Simulation summary

* the gas-phase dissociative electron attachment e⁻ + GeH2Et → GeH2 + C2H5⁻: CCSD(T)//ωB97X-D3(BJ) (remark: not checked against measurements) 0 K thermochemical threshold energy 2.23 eV
* an isolated pair of neutral V and Cr atoms, lowest electronic state found, spin-unrestricted: scalar-relativistic Hartree-Fock (remark: unlike r2SCAN's) number of spin-up minus spin-down electrons with the atoms 0.35 Å apart 1
* hydroxylated m-ZrO$_2$($\bar{1}$11) at a bridging OH coverage of 4.5 nm⁻², O atom (bonded to H and C, and to Zr of the surface; donating an H bond to O) of intact adsorbed acetylacetone (enol), adsorbed at a surface density of 0.75 × 10¹⁴ per cm²: HSE06 ΔSCF on r2SCAN+rVV10 geometries (remark: not checked against measurements; at best metastable, as a reacted form is lower; a bond of the surface opens) core-level O 1s binding-energy shift (relative to O bonded to H and C in gaseous Hacac) -1.00 eV
* single Ir adatom at an A-type step on Ir(111) with Mn in every other edge site: RPBE (remark: the same calculation in r2SCAN+rVV10 missed its lab check on barriers; the adatom is metastable, as it's lower once it enters or rearranges the surface; the added element's arrangement is assumed) activation energy for adatom hopping on the upper terrace 0.421 eV, migration barrier along the step bottom, by hopping 1.291 eV, step-descent barrier by hopping, from the upper step edge 0.822 eV, Ehrlich–Schwöbel barrier via hopping (saddle-point energy at the step minus that on the terrace) 0.070 eV, step-down diffusion barrier via atomic exchange, relative to the upper-edge site 0.173 eV, Ehrlich–Schwoebel barrier for exchange (step-descent saddle energy minus terrace saddle energy) -0.579 eV
* amorphous Si$_{36}$F$_8$O$_{68}$ representing fluorosilicate glass (SiOF) with 7 at.% F, reaction Si-O + HCl → Si-Cl + H-O of one molecule with one Si-O bond, for one 1.63 Å Si–O bond chosen for its low-energy transition state, attacked Si coordinated by 4 O, leaving O by 2 Si, Si–O–Si angle 132°: r2SCAN+rVV10 (remark: the glass is a bond-switching model) ZPE correction to the energy of the reactant complex (relative to the isolated molecule and pristine glass) 0.03 eV, zero-point contribution to the energy of reaction (referenced to the isolated molecule and pristine glass) 0.14 eV
* zincblende Si$_{0.5}$Ge$_{0.5}$ in F$\bar{4}$3m, no. 216, nitrogen on the silicon site (NSi), ordered alloy, ground-state structure in each charge state: DD-r2SCAN (remark: not checked against measurements) isotropic elastic dipole in charge state +1 with the Fermi level at the VBM (positive for lattice expansion) -11.2 eV
* SiCl$_2$I$_2$* → SiClI$_2$* + Cl* on C49 TiSi$_2$(021) (Si-terminated, a < c < b setting): harmonic transition-state theory on RPBE//rev-vdW-DF2 (remark: the surface itself rearranges; an adsorbate has partly split; a lower path, on which other bonds change too, may exist) 300 °C reverse rate constant per site at unit coverages, log10(k/s⁻¹) 1.6
* freestanding HfO$_2$ membrane with (001) faces and 3 cation layers, derived from the tetragonal P42/nmc polymorph, 3.6 x 3.6 x 5.2 Å reference cell for hkl, uncovered surfaces, symmetry kept fixed: r2SCAN+rVV10 (remark: not checked against measurements; keeps its phase only while its symmetry is held) mean cation q$_{Bader}$ (cation layer 1 from the surface, two-face average) 2.58 e, mean cation q$_{Bader}$ (cation layer 2 from the surface, two-face average) 2.64 e
* a-Al$_2$O$_3$ with OH coverage of 7.2 nm⁻², N atom (in C8H25MoN4; bonded to 2 C and Mo; one of 2 alike) of reacted Mo(NMe2)4 (turned into C8H25MoN4 (with H from the slab, on O)), adsorbed at a surface density of 0.90 × 10¹⁴ per cm²: r2SCAN on r2SCAN+rVV10 geometries (remark: one small patch, and a learned potential made the glass; the surface is metastable, as it has a lower form; other products may be lower) Bader atomic charge q(N) in the electronic ground state -1.16 e, Bader charge of N with the core hole (hole charge included) -1.16 e, adsorbate's uptake of Bader electrons in response to core ionisation (overstates the charge transfer) 0.16, CLS_max − CLS_min for N 1s over like atoms (initial state) 0.09 eV
* amorphous InGaZnO$_4$, O atom (of a hydroxyl; neighbours Ga at 1.89 Å (which has 4 O), Zn at 2.14 Å (4 O), Zn at 2.43 Å (4 O); H at 0.980 Å; 0.98 Å from the defect) at interstitial H (charge -1; as a hydroxyl; nearest metals Ga at 2.3 Å, Ga at 2.4 Å, Ga at 2.7 Å, Zn at 2.7 Å and Zn at 2.7 Å): r2SCAN meta-GGA (remark: such values missed their lab check; a learned potential made the glass; the structure isn't a minimum in HSE06; it may ionize in a larger cell; metals trap two of the electrons, and in HSE06 such forms are almost never as stable as charge +1; includes a lasting rearrangement of the glass) ¹⁷O NMR quadrupolar coupling parameter C_Q -5.46 MHz, quadrupolar asymmetry 0.67
* Si adatom on Ru/Si-terminated Pnma Ru2Si(010), unreconstructed surface: r2SCAN + transition-state theory with r2SCAN vibrations (remark: this method missed its lab check on pure metals' adatoms; this ideal face wouldn't be stable in equilibrium) lg D$_{defect}$ (D in cm²/s, 300 °C, along [100]) -7.9
* gaseous N,N'-dimethyl-2,4-pentanediimine (enamine) (Hnacnac), C atom (bonded to 3 H and N; C-N 1.44 Å), in the isolated-molecule limit: r2SCAN on r2SCAN+rVV10 geometries Bader atomic charge q(C) in the electronic ground state 0.40 e, Bader charge of C with the core hole (hole charge included) -0.74 e